tetragonal BaAg2SiSe4(100) surface (space group I-42m, #121), slab: large | the study of adsorption in HSE06+D4 (starting from r2SCAN's structures) | ΔE_ads(CO) at the HSE06-D4 level -0.40 eV
PdSbS (space group Pca21), (100) surface | r2SCAN+rVV10 | work function Φ 5.0 eV
cubic Mg3Al2Si3O12(100) surface (space group Ia-3d, #230) | r2SCAN (remark: may be polar) | surface energy γ 1.9 J m⁻²
AuScHf2N2 (space group P63/mmc) | LDA | enthalpy of formation -1.6 eV/atom
triclinic MoSb2O8 (space group P-1, #2) | r2SCAN | magnetic moment 0.0 μB per atom
beta-CaB4O7 | an optimally tuned hybrid | calculated band gap 10.5 eV
Mg4Al15Si13N35 (space group P3m1) | r2SCAN | bulk modulus K 184 GPa
ScSiSe3 (space group R-3) | r2SCAN+rVV10 | enthalpy of formation -1.2 eV/atom
ZrTa2S7 (space group P21/m) | r2SCAN+rVV10 | maximum local moment m_max 0.31 μ_B | μ_0M 0.00 T | magnitude of the spin polarization at the Fermi level 0.00 % | energy by which FM order is favored over the best competing order -26 meV per magnetic atom
Ti3N (space group P63/mmc), (0001) surface | r2SCAN | surface energy γ 2.3 J m⁻²
monoclinic MnPd4In(013) surface (space group P21/m, #11) | RPBE | DFT (RPBE) adsorption energy for O* 0.10 eV | CO adsorption energy (RPBE) -1.23 eV | RPBE ΔΔE_ads (O − CO) 1.33 eV
CuBS2 (space group Pna21), (120) surface | r2SCAN+rVV10 | surface energy γ 0.6 J m⁻²